DFT results

| formula | symmetry | system | method | remark | result |
|---|---|---|---|---|---|
| monoclinic Au1 P3 Si2 | Cc | temperature: 600, bands: hse06, carriers: electrons, doping: 19 | strained cells' levels (r2SCAN, without spin-orbit coupling) | - | CBM deformation potential E_def 2.4 eV |
| YSc6Se8 | Fm-3m | - | r2SCAN, from the optical spectrum | - | intraband plasma frequency 4.13 eV |
| orthorhombic As1 Ca4 S4 Y1 | Immm | - | r2SCAN+rVV10 | - | E_f -2.29 eV per atom |
| monoclinic Co1 Ir1 Sb6 | C2/m | temperature: 300, grain: 50 | Boltzmann equation in the hybrid HSE06 | - | average phonon linewidth as a percentage of frequency at room temperature from a BTE calculation at the HSE06 level 0.25 %; coherence (tunnelling) conductivity normalised to total κL at room temperature (HSE06 + BTE) 0.45 % |
| CdAu2SnO4 | P2/m | temperature: 300 | Boltzmann equation in PET-MAD, on a structure that the potential relaxed and DFT didn't | - | proportion of lattice thermal conductivity due to interband phonon tunnelling at room temperature (Boltzmann transport, machine-learned interatomic potential) 1.26 %; MLIP-BTE ratio of four-phonon to total scattering for heat-conducting modes at room temperature 12.6 %; κ-weighted median phonon MFP (MLIP, BTE, 300 K) 55.8 nm; MLIP lattice thermal conductivity in the a direction at room temperature from the phonon BTE 6.93 W/m-K; b-axis lattice thermal conductivity at room temperature (machine-learned interatomic potential, phonon BTE) 8.75 W/m-K; c-axis lattice thermal conductivity at room temperature from the Boltzmann transport equation with a machine-learned potential 15.74 W/m-K |
| trigonal Ga2 Lu1 Pt2 | P-3m1 | (11-20) facet | DFT (r2SCAN) | - | workfunction 4.00 eV |
| cubic Al3 La3 O12 Sc2 | Ia-3d | temperature: 300 | Boltzmann equation in r2SCAN | - | mean phonon thermal conductivity at room temperature calculated with the r2SCAN functional 7.2 W/m-K; minimum over directions of the lattice thermal conductivity κl at room temperature from r2SCAN Boltzmann transport 7.19 W/m-K; κL,max/κL,min at room temperature (r2SCAN, BTE) 1.00; average frequency-normalised phonon linewidth at room temperature (Boltzmann transport, r2SCAN) 1.27 %; off-diagonal fraction κOD/κL at room temperature (BTE, r2SCAN) 12.02 % |
| trigonal Au3 Cs1 In6 | P-3m1 | - | DFT (r2SCAN) | - | crystal density 8.36 g/cm^3; cohesive energy per atom 2.84 eV per atom; density of states at the Fermi energy 0.282 per eV per atom |
| orthorhombic As8 Ba11 Si1 Sn1 | Iba2 | temperature: 300 | Boltzmann equation in PET-MAD, on a structure that the potential relaxed and DFT didn't | - | proportion of lattice thermal conductivity due to interband phonon tunnelling at room temperature (Boltzmann transport, machine-learned interatomic potential) 59.72 %; MLIP-BTE ratio of four-phonon to total scattering for heat-conducting modes at room temperature 12.5 %; κ-weighted median phonon MFP (MLIP, BTE, 300 K) 11.0 nm; MLIP lattice thermal conductivity in the a direction at room temperature from the phonon BTE 0.35 W/m-K; b-axis lattice thermal conductivity at room temperature (machine-learned interatomic potential, phonon BTE) 0.31 W/m-K; c-axis lattice thermal conductivity at room temperature from the Boltzmann transport equation with a machine-learned potential 0.33 W/m-K |
| ScCuGa4 | I4/mmm | - | DFT (PBEsol) | - | total magnetic moment per atom 0.00 μB per atom |
| ThCr2Si2-type LaCo2Si2 | - | - | DFT (r2SCAN) | - | crystal density 6.40 g/cm^3; energy relative to competing phases -67 meV/atom; cohesive energy per atom 5.20 eV per atom; density of states at the Fermi energy 0.58 per eV per atom |
| orthorhombic Lu3 N4 Zr1 | Cmmm | - | DFT (r2SCAN) | - | shear modulus μ 165 GPa; Young's modulus of elasticity 391 GPa |
| tetragonal Be1 Mg2 P6 Si3 | I-42d | (107) facet | DFT (r2SCAN) | may be polar | surface energy γ 0.98 J m-2 |
| orthorhombic C1 Hf3 N1 | Fddd | (100) facet | DFT (r2SCAN) | - | workfunction 3.44 eV |
| BAsO3 | R3c | - | DFT (r2SCAN) | - | total magnetic moment per atom 0.00 μB per atom |
| tetragonal Fe1 O2 Zn1 | P42/mmc | - | r2SCAN+U | - | bulk modulus B0 146 GPa |
| hexagonal As1 Ga1 Si4 | P63mc | (21-30) facet | r2SCAN+rVV10 | - | surface energy γ 1.46 J m-2 |
| orthorhombic Be5 Co1 Ni3 | Cmmm | - | DFT (r2SCAN) | - | E_f -0.39 eV per atom |
| SrMg2Cd3 | P6/mmm | - | DFT (r2SCAN) | - | shear modulus μ 29 GPa; Young's modulus of elasticity 71 GPa |
| monoclinic O4 Sc1 Ta1 | P21/c | - | DFT (r2SCAN) | - | bulk modulus B0 213 GPa |
| tetragonal Bi4 Ti1 | P4/mcc | - | r2SCAN+rVV10 | - | atomic volume 29.4 Å^3/atom |
| Ba7SrCaSi12O15(CN2)6N8 | P1 | gap: own, wavelength: 546, thickness: 500 | r2SCAN with independent particles and PBE0's gap, where absorption reaches 1 per μm | by direct transitions alone, 0.14 eV above the indirect gap | threshold energy hν for an absorption coefficient of 1 per micron 5.87 eV |
| rhombohedral B2 Hf2 N1 | R-3m | - | DFT (r2SCAN) | - | bulk modulus B0 264 GPa |
| triclinic Cu1 F6 Pt1 | P-1 | temperature: 300, mass of: Pt, mass: 72.6 | Boltzmann equation in the hybrid HSE06, with Pt's mass set to 72.6 | without scattering by spins | average κL at room temperature (HSE06 BTE, one element's mass modified) 3.12 W/m-K; lattice thermal conductivity along the most conductive direction at room temperature from the Boltzmann transport equation (HSE06, atomic mass of one element changed) 3.98 W/m-K; smallest eigenvalue of κ_lat (HSE06, phonon BTE, T = 300 K, one element's mass altered) 2.16 W/m-K; κL,max/κL,min at room temperature (HSE06 phonon BTE, mass of one element altered) 1.84; average κL without isotope scattering at room temperature (HSE06 BTE, one element's mass modified) 3.12 W/m-K; a-axis lattice thermal conductivity at room temperature (BTE, HSE06, atomic mass of one element modified) 3.16 W/m-K |
| triclinic Mg1 Mo2 S4 | P-1 | - | hybrid DFT (HSE06) | - | total magnetic moment per atom 0.00 μB per atom |
| Mo3Tc4Ge | Im-3m | - | DFT (PBEsol) | - | atomic volume 14.5 Å^3/atom |
| cubic Ba2 Sn1 | Fm-3m | - | G0W0 with spin-orbit coupling | - | computed Eg 0.63 eV |
| Na2CaTi3W3FeCo5As9 | P31m | - | DFT (r2SCAN) | - | crystal density 7.25 g/cm^3; energy relative to competing phases 41 meV/atom; cohesive energy per atom 4.56 eV per atom |
| orthorhombic Ag1 Ga1 Hg2 Te4 | Pmn21 | - | r2SCAN+rVV10 | - | bulk modulus B0 45 GPa |
| Sn13Te10S3 | R3 | - | r2SCAN+rVV10 | - | E_f -0.30 eV per atom |
| tetragonal scheelite BiVO4 | I41/a | temperature: 900, bands: hse06, carriers: electrons, doping: 19 | AMSET without the carriers' screening of phonons (r2SCAN's bands fitted to HSE06's, with spin-orbit coupling) | - | thermoelectric power from AMSET for 10¹⁹ electrons/cm³ at 900 K -582 uV/K; AMSET-calculated power factor (PF) at 900 K, maximised over electron concentration 4.9 μW/(cm K²); n-type PF_max at 900 K (AMSET, best axis) 6.0 μW/(cm K²); AMSET peak σS² along the most favourable axis divided by σS² along the least favourable axis at equal n-type doping and 900 K 2.1; zT_max (n-type, 900 K, assumed κ_lat) 0.38 |
| Cs2Sb2(O2)F10 | P2/m | - | r2SCAN+rVV10 | - | atomic volume 17.9 Å^3/atom |